Formula  System  Method  Remark  ⁹¹Zr quadrupole coupling constant C_Q [MHz]  Site spin magnetisation (Voronoi-cell integration) [electrons]
m-ZrO2  La–Cl defect pair (LaZr–ClO), charge +1, spin 1/2, on the O site with 3 Zr at a mean 2.09 Å, about C1 symmetry, nucleus: Zr with 6 O at 2.03 to 2.32 Å and 1 Cl at 2.49 Å, 2.32 Å from the atom with the most spin  PBEsol on HSE06 geometries  this charge is never the stable one  59.7  -0.006